Calculated properties

| formula | space group | case | functional | remark | result |
|---|---|---|---|---|---|
| UMoC2 (001) | Pnma | film thickness 16.5 Å | r2SCAN meta-GGA | - | density of electronic states g(E) within roughly 0.2 eV on either side of the Fermi level 0.944 states/eV per atom |
| Sc2PAs | R-3m | - | HSE06 hybrid DFT | - | density of electronic states g(E) within roughly 0.2 eV on either side of the Fermi level 0.086 states/eV per atom |
| W2B3 | Imm2 | - | N12 | - | density of electronic states g(E) within roughly 0.2 eV on either side of the Fermi level 0.274 states/eV per atom |
| Ti7Ni6 (10-11) | R-3m | film thickness 8.2 Å | HSE06 hybrid DFT | - | density of electronic states g(E) within roughly 0.2 eV on either side of the Fermi level 0.814 states/eV per atom |
| Mg5Bi | P-62m | (10-10) surface, 19.2 Å film | DFT (PBEsol) | - | density of electronic states g(E) within roughly 0.2 eV on either side of the Fermi level 0.521 states/eV per atom |
| ScNi2P2 | I4/mmm | - | DFT (PBEsol) | - | density of electronic states g(E) within roughly 0.2 eV on either side of the Fermi level 0.294 states/eV per atom; Voigt–Reuss–Hill shear modulus 84.49 GPa; Hill Young's modulus E_H 218.3 GPa; second-order elastic constant C11 284.2 GPa; second-order elastic constant C12 83.29 GPa; second-order elastic constant C13 135.4 GPa |
| TiVMoCo | P4mm | - | HSE06 hybrid DFT | - | density of electronic states g(E) within roughly 0.2 eV on either side of the Fermi level 0.418 states/eV per atom; Fermi-surface average of v_F 2.621 10⁵ m/s |
| PtAg5 | P-62m | (10-10) surface, 4.3 Å film | DFT (PBEsol) | - | density of electronic states g(E) within roughly 0.2 eV on either side of the Fermi level 0.336 states/eV per atom |
| Ta8Mo (101) | I4/mmm | film thickness 12.3 Å | HSE06 hybrid DFT | doubtful | density of electronic states g(E) within roughly 0.2 eV on either side of the Fermi level 0.774 states/eV per atom |
| Ag3Br2Cl2 | P-1 | - | DFT (PBEsol) | - | density of electronic states g(E) within roughly 0.2 eV on either side of the Fermi level 0.278 states/eV per atom; Voigt–Reuss–Hill shear modulus 10.09 GPa; Hill Young's modulus E_H 27.14 GPa; VRH Poisson's ratio 0.345; longitudinal wave velocity of the polycrystalline aggregate 2.763 km s⁻¹; v_t (polycrystal) 1.343 km s⁻¹ |
| GdPt2Ge2 | P4/nmm | - | HSE06 hybrid DFT | - | density of electronic states g(E) within roughly 0.2 eV on either side of the Fermi level 0.386 states/eV per atom; spin polarisation in the vicinity of the Fermi level 2.56 %; largest local magnetic moment (spin contribution) 7.173 μB |
| Zr3Pt3ZnAl2 (010) | Amm2 | film thickness 12.2 Å | r²SCAN+SOC | - | density of electronic states g(E) within roughly 0.2 eV on either side of the Fermi level 0.592 states/eV per atom |
| ScHf2Zn9 (100) | C2/m | film thickness 12.5 Å | r2SCAN meta-GGA | - | density of electronic states g(E) within roughly 0.2 eV on either side of the Fermi level 0.580 states/eV per atom |
| YSc2Ir3 (110) | P4/mmm | film thickness 9.1 Å | DFT (PBEsol) | - | density of electronic states g(E) within roughly 0.2 eV on either side of the Fermi level 0.562 states/eV per atom |
| W5Mo3 (10-10) | R32 | film thickness 8.2 Å | optB88-vdW | - | density of electronic states g(E) within roughly 0.2 eV on either side of the Fermi level 1.002 states/eV per atom |
| Rh5CuAl6 (001) | Immm | film thickness 19.1 Å | vdW-DF3-opt1 | - | density of electronic states g(E) within roughly 0.2 eV on either side of the Fermi level 0.360 states/eV per atom |
| Pt4Ag (10-11) | R-3m | film thickness 9.5 Å | vdW-DF-C09 | - | density of electronic states g(E) within roughly 0.2 eV on either side of the Fermi level 1.374 states/eV per atom |
| YPd2ZnGa2 (10-10) | P-3m1 | film thickness 11.0 Å | DFT (PBEsol) | - | density of electronic states g(E) within roughly 0.2 eV on either side of the Fermi level 0.544 states/eV per atom |
| MgY5Sc4 (110) | P4/mmm | film thickness 4.9 Å | HISS | - | density of electronic states g(E) within roughly 0.2 eV on either side of the Fermi level 1.316 states/eV per atom |
| Pd6SnSb2 | P-62m | (10-10) surface, 12.9 Å film | r2SCAN meta-GGA | - | density of electronic states g(E) within roughly 0.2 eV on either side of the Fermi level 0.370 states/eV per atom |
| SrPt2GaGe (100) | P4/nmm | film thickness 4.3 Å | DFT (PBEsol) | doubtful | density of electronic states g(E) within roughly 0.2 eV on either side of the Fermi level 0.431 states/eV per atom |
| ZrNb2C2 (100) | Immm | film thickness 9.7 Å | rVV10 | - | density of electronic states g(E) within roughly 0.2 eV on either side of the Fermi level 0.467 states/eV per atom |
| CaAu2Si2 | I4/mmm | (100) surface, 6.5 Å film | r2SCAN meta-GGA | doubtful | density of electronic states g(E) within roughly 0.2 eV on either side of the Fermi level 0.331 states/eV per atom |
| Y3Cu2Zn4 | - | (001) surface slab, film thickness ~8 Å, plane indexed on the ordered lattice | r2SCAN meta-GGA | - | density of electronic states g(E) within roughly 0.2 eV on either side of the Fermi level 0.922 states/eV per atom |
| PdZn3 | Pm-3m | - | r²SCAN+rVV10 | - | density of electronic states g(E) within roughly 0.2 eV on either side of the Fermi level 0.273 states/eV per atom; Fermi-surface average of v_F 12.28 10⁵ m/s |
| SrZn2AlSi (100) | I4mm | film thickness 6.4 Å | r²SCAN+D3(BJ) | doubtful | density of electronic states g(E) within roughly 0.2 eV on either side of the Fermi level 0.429 states/eV per atom |
| Rh4Pt5Zn (110) | P4/mmm | film thickness 5.8 Å | HSE06 hybrid DFT | - | density of electronic states g(E) within roughly 0.2 eV on either side of the Fermi level 0.832 states/eV per atom |
| TiPSe | Immm | - | r²SCAN+SOC | - | density of electronic states g(E) within roughly 0.2 eV on either side of the Fermi level 0.169 states/eV per atom |
| RuPt (10-11) | R-3m | film thickness 9.3 Å | HSE06 hybrid DFT | - | density of electronic states g(E) within roughly 0.2 eV on either side of the Fermi level 0.827 states/eV per atom |
| NaFeP (101) | P4/nmm | film thickness 9.8 Å | HSE06 hybrid DFT | - | density of electronic states g(E) within roughly 0.2 eV on either side of the Fermi level 0.155 states/eV per atom; spin polarisation in the vicinity of the Fermi level 29.81 %; largest local magnetic moment (spin contribution) 3.184 μB |
| TiCrMnAl (110) | F-43m | film thickness 8.4 Å | r2SCAN meta-GGA | doubtful | density of electronic states g(E) within roughly 0.2 eV on either side of the Fermi level 0.664 states/eV per atom; spin polarisation in the vicinity of the Fermi level -41.04 %; largest local magnetic moment (spin contribution) 3.638 μB |
| ZrPd2Al5 (100) | I4/mmm | film thickness 10.2 Å | r²SCAN+D3(BJ)-ATM | - | density of electronic states g(E) within roughly 0.2 eV on either side of the Fermi level 0.342 states/eV per atom |